With GGA-PBE, we obtain for the (111) surface of NiTi2 (space group Fm-3m) (16.9 Å film) an electronic DOS in a window of about ±0.2 eV centered on the Fermi energy of 1.783 states/eV per atom.
Calculations on a (110) slab of RuZr (thickness t ≈ 11 Å) with PBE+SOC yield an electronic DOS in a window of about ±0.2 eV centered on the Fermi energy of 0.676 states/eV per atom.
With revPBE, we obtain for body-centered cubic gold(001) surface (14.9 Å thick) an electronic DOS in a window of about ±0.2 eV centered on the Fermi energy of 0.283 states/eV per atom.
With GGA-PBE, we obtain for a (110) film of Hf2PtCu (about 9 Å thick, with Mn for the outermost Cu) an electronic DOS in a window of about ±0.2 eV centered on the Fermi energy of 0.827 states/eV per atom.
Calculations on rhombohedral CoAg (space group R-3m, rhombohedral) with GGA-PBEsol yield an electronic DOS in a window of about ±0.2 eV centered on the Fermi energy of 1.119 states/eV per atom, a mean Fermi speed of 3.204 10⁵ m/s, a degree of spin polarisation around EF of -74.29 % and a largest atomic spin magnetic moment of 1.825 μB.
With WC, we obtain for rock-salt titanium mononitride an electronic DOS in a window of about ±0.2 eV centered on the Fermi energy of 0.406 states/eV per atom and a mean Fermi speed of 7.276 10⁵ m/s.
With WC, we obtain for a (010) film of SnSiO4 (about 10 Å thick ({110} on the underlying tetragonal axes), with S for the outermost O) an electronic DOS in a window of about ±0.2 eV centered on the Fermi energy of 0.093 states/eV per atom.
Calculations on the (10-10) surface of TaMn2 (space group P63/mmc) (4.1 Å film) with r²SCAN (remark: doubtful) yield an electronic DOS in a window of about ±0.2 eV centered on the Fermi energy of 1.973 states/eV per atom.
With DFT-LDA, we obtain for hexagonal BeZrB(11-20) surface (space group P-6m2, hexagonal) (8.5 Å thick) an electronic DOS in a window of about ±0.2 eV centered on the Fermi energy of 0.490 states/eV per atom.
With PW91, we obtain for YCu (space group Pm-3m) an electronic DOS in a window of about ±0.2 eV centered on the Fermi energy of 0.565 states/eV per atom and a mean Fermi speed of 6.023 10⁵ m/s.
Calculations on a (100) slab of WP (tungsten monophosphide) (approximately 9 Å thick, with Sb on the outermost P sites) with r²SCAN yield an electronic DOS in a window of about ±0.2 eV centered on the Fermi energy of 0.561 states/eV per atom.
With GGA-PBEsol, we obtain for orthorhombic AuCu2Al(110) surface (space group Pmmm, orthorhombic) (4.4 Å thick) an electronic DOS in a window of about ±0.2 eV centered on the Fermi energy of 0.310 states/eV per atom.
Calculations on epsilon-dititanium nitride(001) surface (space group P42/mnm, tetragonal) (7.5 Å thick) with GGA-PBEsol yield an electronic DOS in a window of about ±0.2 eV centered on the Fermi energy of 0.931 states/eV per atom.
With r²SCAN, we obtain for Fe3Ni2 (space group I4/mmm) an electronic DOS in a window of about ±0.2 eV centered on the Fermi energy of 0.660 states/eV per atom, a degree of spin polarisation around EF of -61.24 % and a largest atomic spin magnetic moment of 2.923 μB. When Fe0.6Ni0.4 (alloy, Fm-3m) is measured, the ordered moment is 2.44 μB (polycrystal, for Fe, 298 K, disordered, neutron scattering).
Calculations on beta′-AgCd with GGA-PBEsol yield an electronic DOS in a window of about ±0.2 eV centered on the Fermi energy of 0.254 states/eV per atom and a mean Fermi speed of 15.13 10⁵ m/s.
With PW91, we obtain for orthorhombic HfNbO4(100) surface (space group Pmmn, orthorhombic) (3.6 Å thick) an electronic DOS in a window of about ±0.2 eV centered on the Fermi energy of 0.216 states/eV per atom.